Calculated properties

L12 Fe3Pt in Pm-3m by revPBE => net moment 2.1 μB per atom [observed: saturation moment per atom = 2.24 μB (Cu3Au type, 0 K, ordered state)]
GaAl2Sb3 in Imm2, no. 44 by PET-OMAD-S (machine-learned potential) => volume 29 Å³ per atom
beta-silicon carbide (110) surface, 7.7 Å thick hydrogen-passivated film by GGA-PBE => ionization potential 5.2 eV
TaNb5N6 in Pmm2, no. 25, hafnium at the niobium position (HfNb) (site 3 of 3), doped with 10% hafnium by HSE06 => calculated gap between filled and empty levels 0.000 eV
ordered Ga0.5Al0.5N in P3m1, no. 156, manganese at the aluminum position (MnAl) (site 2 of 2), 12.5% Mn-doped, under +2% (0001) epitaxial strain by GGA-PBE => lattice constant a 3.237 Å, lattice constant c 10.16 Å, mean distance from the doped site to its 4 nearest neighbours 1.996 Å, change in volume per atom -0.105 %
MnZnCl4 in C2/m, no. 12, sheet, number of layers: 1 by B3LYP => net moment 0.8 μB per atom
GaAl2As2P in Cm, no. 8 by MS2 (remark: doubtful: it includes the strain energy of another functional's geometry) => energy of formation -0.6 eV per atom
RhCo (11-20) surface in R-3m, no. 166, thickness t = 5.3 Å by GGA-PBE => net moment 1.5 μB per atom
beta-zirconium nitride chloride by vdW-DF-cx => mean electron mass 0.86 electron masses
GeSiN2O (100) surface in P2_1, no. 4, thickness t = 9.6 Å by PBE+D3(BJ) => calculated smallest direct gap 2.949 eV
Pb3SeTe2 in Immm, (001) surface, 13.4 Å film by GGA-PBEsol => surface energy 0.4 J/m²
alpha-lead(II) oxide, sheet, number of layers: 1 by GGA-PBEsol (remark: doubtful: it includes the strain energy of another functional's geometry) => energy of formation -1.1 eV per atom
Cr5P4I4 in P3m1, no. 156, tellurium at the iodine position (TeI) (3-fold site), substitution level 1/8 by r²SCAN (remark: doubtful: it includes the strain energy of another functional's geometry) => substitution energy 0.9 eV
MnZnOS in P3m1, no. 156 by GGA-PBE => net moment 1.2 μB per atom
orthorhombic dicobalt phosphide (001) surface, thickness t = 6.5 Å by GGA-PBE => density of states within about 0.2 eV of the Fermi level 1.364 states/eV per atom
Ti2CrN3 in I4/mmm, no. 139 by PET-OMat-S (machine-learned potential) => energy of formation -1.3 eV per atom